First-principles data

| compound | space group | system | method | remark | result |
|---|---|---|---|---|---|
| hydroxyl-terminated wurtzite ZnO(0001) with bridging OH at a surface density of 5.6 nm⁻² | - | surface O atom (bonded to Zn, and to Si of the adsorbate; accepting an H bond from O; 0.7 Å above the adsorbate-free surface's top heavy atom) beside reacted SiCl4 (split into Cl3Si (on O) and Cl (on Zn)), surface concentration Γ = 0.92 nm⁻² | HSE06 ΔSCF on r2SCAN+rVV10 geometries | its lab check passed, but had no case like this; the slab has an unscreened polarization field; the slab's own field lowers the top's lines by roughly 0.2 eV against the substrate's; other products may be lower | core-level O 1s binding energy (from the vacuum level of the adsorbate-free surface, calibrated to one measured line) 534.24 eV; core-level O 1s binding-energy shift (relative to the substrate's own line) 1.12 eV |
| free-standing pristine monolayer 1T-SnS2 | - | - | r2SCAN+rVV10 | - | highest filled level relative to the vacuum -7.16 eV; lowest empty level relative to the vacuum -5.14 eV |
| reaction 14 Al(CH3)2Cl(g) + TiI4(g) → Al3Ti(s) + 7 Al(CH3)Cl2(g) + 4 AlI(g) + 21 CH3(g) | - | - | RPBE//rev-vdW-DF2 | this method missed its lab check, putting depositions too far uphill | electronic reaction energy 40.77 eV; reaction free energy with each gas at 1 bar (200 °C) 28.22 eV; reaction free energy with each gas at 1 bar (300 °C) 26.03 eV; reaction free energy with each gas at 1 bar (400 °C) 23.84 eV |
| β-Ga2O3 | C2/m | Cu on Ga's site, on the Ga site with 6 O neighbours at a mean 2.00 Å, net spin 2 μB at charge 0 and 1 μB at charge -1 | HISS + one-dimensional multiphonon theory with HSE06 coupling | from an extrapolated curve; depends on where the coupling is taken; such values missed their lab check badly, and real capture can be far faster | direct multiphonon capture cross-section at 300 K (electron capture at charge 0) 7.2e-24 cm² |
| a free-standing (101) film of 8 cation layers cut from polar orthorhombic (Pca21) HfO2 | - | polar axis c, with 4 H2O taken up on each face per 36 Å² cell | r2SCAN+rVV10 | this method missed its lab check; includes the effect of the field from its faces' net charge; it may have no barrier to the lower form; only metastable | energy change from the bare film (per H2O taken up, negative if favorable) -1.508 eV |
| 4H-SiC(000-1) with a single hydrogen atom chemisorbed on each first-layer C atom | - | etch step (*Si)3CH + HCl(g) → (*Si)2CH2 + *SiCl (HCl breaking the C-Si back bond), 0.98 nm² supercell | HSE06-D3(BJ)//r2SCAN+rVV10 with a CCSD(T) cluster correction | not checked against measurements; on the hexagonally stacked one of this polytype's two terraces | adsorption energy before reaction (negative if bound) -0.17 eV |
| gaseous SeOBr | - | name: bromooxoselenium | r2SCAN-D4//ωB97X-D3(BJ) | not checked against measurements; a ground state's spin is unsure | adiabatic electron affinity 2.18 eV; anion vertical detachment energy 3.79 eV |
| Pca2₁ HfO2 with 6.25% Cd on cation sites, compensated by vacancies on 3.12% of O sites | - | stress-free, single Hf30Cd2O62 special quasirandom structure, lowest-barrier path found without constraints for polarization reversal in 32 formula units | HSE06 on r2SCAN+rVV10 geometries | - | theoretical band gap (at the transition state) 4.66 eV |
| a Si dangling bond (backed by three Si) near the interface of HfO2 on Si(001) | - | 0.7 Å into the Si from interface 2, the lower (001) face of Si against HfO2, total charge +1, reaction: Si-H + H in a bond of the channel → bare Si + H2 | r²SCAN | one path at one site in one model; only H's modes are counted; the same calculation in HSE06 missed its lab check | zero-point correction to the forward barrier (with hydrogen) -0.070 eV; zero-point correction to the forward barrier (with deuterium) -0.050 eV; zero-point correction to the reverse barrier (with hydrogen) -0.019 eV; zero-point correction to the reverse barrier (with deuterium) -0.013 eV; zero-point correction to the reaction energy (with hydrogen) -0.052 eV; zero-point correction to the reaction energy (with deuterium) -0.037 eV |
| freestanding (100)-oriented tetragonal ZrO2 (P42/nmc) thin film with a thickness of 12 cation layers | - | hkl relative to a 3.6 Å × 3.6 Å × 5.2 Å cell, unpassivated | r2SCAN+rVV10 | not checked against measurements; the k-mesh can miss a band edge | electron affinity (from the bulk band edge, mean of both faces) 1.62 eV |
| ytterbium-doped wurtzite AlN (33.3% of cation sites) | - | cell and ions relaxed to zero stress, single Al32Yb16N48 SQS cell | HSE | - | longitudinal sound speed along c at open circuit 6.65 km/s |
| Rh in place of one Si atom 0.6 Å below the Si-terminated C54-TiSi2(111) surface | - | axes a < b < c, Rh relaxes off the site | r2SCAN+rVV10 on rescaled rev-vdW-DF2 geometries | the same calculation in rev-vdW-DF2 missed its lab check on pure metals; the clean surface is partly reconstructed; metastable, as a structure with a displaced host atom lies lower | substitution energy (Rh taken from solid Rh, Si returned to solid Si) 0.39 eV; segregation energy (from the like site 4.4 Å deep, negative if this site is favored) -0.08 eV |
| the gas-phase ligand exchange SnCl4 + SiH2I2 → SnCl3I + SiH2ClI | - | - | ωB97X-D3(BJ) | - | Sn-I distance (new bond in the first product) 2.59 Å; Sn-I Mayer bond order (new bond in the first product) 1.11; Hirshfeld charge on the Sn in the first product 0.49 e; Si-Cl distance (new bond in the second product) 2.04 Å; Si-Cl Mayer bond order (new bond in the second product) 1.18; Hirshfeld charge on the Si in the second product 0.30 e |
| a-HfO2/a-InGa3Zn2O8 stack | - | model's only O atom bonded to three In and one Zn in the amorphous InGa3Zn2O8 in a stack | PBEsol on HSE06 geometries | atoms' shifts narrowly missed their lab check; one small model of the interface | initial-state O 1s binding-energy shift (relative to the mean line inside the amorphous InGa3Zn2O8) -0.19 eV |
| gas-phase reaction MoCl4(OH) → MoCl3(OH) + Cl | - | - | r2SCAN-D4//PBE0-D3(BJ) | - | bond dissociation enthalpy at 298 K 242.6 kJ/mol |
| gas-phase dissociative electron attachment e⁻ + Cu(OtBu) → Cu + OtBu⁻ | - | - | ωB97M-V//ωB97X-D3(BJ) | not checked against measurements | thermochemical threshold energy at 0 K 0.87 eV |
| Y_Mo point defect in suspended monolayer 2H-MoSe2 | - | - | rev-vdW-DF2 | a further charge may be stable | most stable charge with Fermi level in mid gap -1 e |
| the aqueous cleavage of the Si-O bond of Si(OSiH3)(OH)2-OSiH3 (a cluster model of SiO2) by two HF | - | 3 further explicit waters, etchant at 1 mol/L, its parts already together, associative path | ωB97M-V/C-PCM//B3LYP-D4 | this method missed its lab check; in ωB97M-V/SMD it lies below a neighboring minimum, so is no barrier from that side | Gibbs energy of the second transition state relative to the separated reactants (H transfer, 25 °C) 44.2 kJ/mol |
| InGaZnO4 (amorphous, 6.9 surface OH per nm²) | - | surface O atom (bonded to H and In, and to Al of the adsorbate; 0.2 Å above the adsorbate-free surface's top heavy atom) beside intact adsorbed AlMe2Cl, surface concentration Γ = 0.86 nm⁻² | r2SCAN ΔSCF on r2SCAN+rVV10 geometries | its lab check passed, but had no case like this; one small patch, and a learned potential made the glass; the surface is metastable, as it has a lower form; a bond of the surface opens | core-level O 1s binding energy (from the vacuum level of the adsorbate-free surface, calibrated to one measured line) 537.36 eV; core-level O 1s binding-energy shift (relative to the substrate's own line) 2.81 eV; initial-state part of the O 1s shift (relative to the substrate's own line) 1.31 eV; final-state (screening) part of the O 1s shift (relative to the substrate's own line) 1.50 eV |
| gas-phase reaction SiMe2F2 → SiMeF2 + Me | - | - | a collision-limit estimate on ωB97M(2)//PBE0-D3(BJ) | not checked against measurements | log10 of an upper bound on the high-pressure rate constant in s⁻¹ (200 °C) -26.9; log10 of an upper bound on the high-pressure rate constant in s⁻¹ (300 °C) -19.0; log10 of an upper bound on the high-pressure rate constant in s⁻¹ (400 °C) -13.4 |
| amorphous indium zinc oxide (2:1 In:Zn) with one O replaced by F | - | charge -1, as a fluoride ion, with two electrons trapped near it, with F bonded to In at 2.32 Å, In at 2.40 Å, In at 2.48 Å | r²SCAN | a learned potential made the glass; in a larger cell the conduction band may take its electrons | highest harmonic wavenumber of the defect's atoms, with the host held 238 cm-1; Bader charge of that F -0.82 e |
| SiCl2* dissociation to SiCl* + Cl* at the (111) surface of iridium | - | - | r2SCAN+rVV10//rev-vdW-DF2 | not checked against measurements | reaction energy (each species adsorbed separately) -0.38 eV |
| RuH(PF2)2(PF3)2* dissociation to Ru(PF2)2(PF3)2* + H* at the (0001) surface of ruthenium | - | - | harmonic transition-state theory on r2SCAN+rVV10//rev-vdW-DF2 | the same calculation in rev-vdW-DF2 missed its lab check on barriers; a bond is so stretched that an adsorbate may be little more than its pieces | log10 of the forward rate constant in s⁻¹ (200 °C) 12.9; log10 of the forward rate constant in s⁻¹ (300 °C) 12.9; log10 of the forward rate constant in s⁻¹ (400 °C) 12.9 |
| reaction SiCl2SiCl3* → SiCl3* + SiCl2* on Si-terminated tetragonal MoSi2(112) precovered with 3.2 CH per nm² | - | 1.24 nm² surface supercell | rev-vdW-DF2 | this method missed its lab check on clean surfaces' barriers; the barrier may be too high, as the path starts above the reactants' lowest state; the surface itself rearranges | activation barrier from the adsorbed reactant 0.81 eV |
| an intermediate of the gas-phase ligand exchange TiF4 + Al(CH3)3 → Ti(CH3)F3 + Al(CH3)2F | - | singlet, with both the old and the new bonds | PW6B95-D3(BJ)//ωB97X-D3(BJ) | not checked against measurements | enthalpy at 298 K relative to the separated reactants -64.2 kJ/mol |
| NiSi2 | Fm-3m | iridium substitutional on nickel | RPBE | not checked against measurements | relaxation volume 5.4 Å³; slope of the formation energy with tensile biaxial strain in the (001) plane -27 meV/%; slope of the formation energy with tensile strain under uniaxial stress along [100] -8 meV/% |
| a-SiBCN containing 8 at.% H (Si28B24N54C8H10 cell) | - | reaction Si-C + HBr → Si-Br + H-C of one molecule with one Si-C bond, on average for 2 bonds taken as representative | r2SCAN on r2SCAN+rVV10 geometries | the same calculation in r2SCAN+rVV10 missed its lab check on reaction energies; the glass is a bond-switching model; this glass's gap and easiest reactions may be those of defects; many such bonds gave no path | reaction energy (from the free gas and the empty glass, negative if favourable) -0.48 eV |
| α-GaN | - | defect pair of a germanium substitutional on gallium and a nitrogen vacancy, ground-state structure at each charge state q | DD-r2SCAN | not checked against measurements | transition level above valence band (+1/0) 2.79 eV; pressure coefficient of the transition level's height above the valence band (+1/0) -2 meV/GPa; pressure coefficient of the transition level's depth below the conduction band (+1/0) 39 meV/GPa |
| Cl substituting for Co at the coincidence interface of Si-terminated CoSi2(111) with Ru(0001) | - | 0.86 nm² of interface per solute atom, supercell with 7:13 surface cells, rotation angle 5.2°, in-plane strains in Ru of 2% and 2% | r²SCAN | this method missed its lab check; an idealized interface, with no sites tried inside the Ru; the conductor would break within itself first | Rice-Wang change in the work of separation per solute atom (negative if embrittling) (solute on the CoSi2 fracture surface) -3.04 eV; change in the work of separation per area (solute on the CoSi2 fracture surface) -0.57 J/m² |
| gas-phase oxidative addition Ir(MeCp) + NH3 → IrH(MeCp)(NH2) | - | - | PW6B95-D3(BJ)//ωB97X-D3(BJ) | the same calculation in ωB97M-V missed its lab check on transition metals' reaction enthalpies; strong spin-orbit coupling is left out | reaction enthalpy at 298 K -293.2 kJ/mol |
| La3Pt3Bi4 | I-43d | r2SCAN structure | HSE06 + Boltzmann transport with a constant mean free path | not checked against measurements; without dispersion, so weakly bound layers or chains may lie too far apart | transverse orbital magnetoresistance Δρ/ρ (averaged over three axes, with field times mean free path at 100 T nm) 4.1 %; transverse orbital magnetoresistance Δρ/ρ (averaged over three axes, with field times mean free path at 1000 T nm) 89 %; longitudinal orbital magnetoresistance Δρ/ρ (averaged over three axes, with field times mean free path at 100 T nm) 2.3 %; longitudinal orbital magnetoresistance Δρ/ρ (averaged over three axes, with field times mean free path at 1000 T nm) 24 % |
| AlMe2Cl adsorbed on α-cristobalite SiO2(101) with 2.4 OSiMe3 and 2.4 OH per nm² | - | intact molecule, surface coverage 0.61 nm^-2 | RPA+rSE@PBEsol//r2SCAN+rVV10 | not checked against measurements; distant slab atoms move, so it may depend on the cell's size; one of several forms of this termination; counts from the monomer, though the vapour can be largely dimers | adsorption energy (negative if bound) -1.15 eV |